DFT results

[r²SCAN] zinc-blende aluminum monophosphide in F-43m, cubic, +3.6% uniaxial strain parallel to [111]: a = 5.521 angstrom, D_calc = 2.290 g cm⁻³, ⟨dNN⟩ = 2.380 angstrom, d_min(Al–first shell) = 2.380 angstrom, maximum first-shell Al–neighbour separation r_max = 2.424 angstrom, mean ε_trans = -0.675 %; vs expt.: unstrained AlP (cubic, F-43m): a = 5.463 Å; unstrained AlP (zincblende, F-43m): density 2.38 g/cm³
[r2SCAN-L] MgTiNi2 in Fm-3m, cubic: mean density of states in a window of roughly ±0.2 eV centred on EF = 0.818 states/eV per atom, average electron speed at the Fermi level = 3.802 10⁵ m/s
[PBEsol+D3] InGa6Sb7 in R3m, rhombohedral: calculated energy band gap = 0.00 eV
[HSE06] Nb7Pt in P4/mmm, tetragonal: V/N = 17.4 Å³ per atom
[r²SCAN] BaSrCaTeO6 in Cm, monoclinic: ΘD (elastic) = 330.7 K
[GAM] SnAs2O6F2 in P-3m1, trigonal: effective mass of electrons = 0.43 mₑ
[DD-PBE0+SOC] ordered Cs0.5K0.5GaS2 in I422, tetragonal: calculated energy band gap = 4.54 eV
[optB86b-vdW] Ti2AlC MAX phase in P63/mmc, hexagonal: calculated energy band gap = 0.00 eV; vs expt.: band gap 0 eV (MAX phase, a metal, no gap)
[LDA (VWN)] Hf2TaSe4Te2 in P3m1, trigonal: mean density of states in a window of roughly ±0.2 eV centred on EF = 0.396 states/eV per atom
[HSEsol] ordered Zr0.5Ti0.5Se1.75S0.25 in Cm, monoclinic: calculated energy band gap = 0.38 eV
[PBEsol+DMFT] VAg3 in Pm-3m, cubic: largest long-lived d-shell local moment in the paramagnetic state = 3.556 μ_B, largest instantaneous d-shell magnetic moment = 3.667 μ_B
[optPBE-vdW] SrCaRh4Sn4 in Cmmm: V/N = 22.8 Å³ per atom